DFT results

Calculations on Be4ZnS5 [#119] with HSE06 yield a volume of 15 Å^3/atom.

With SCAN, we obtain for GeTiO3 [P4mm] (at 16 GPa) a volume of 11 Å^3/atom.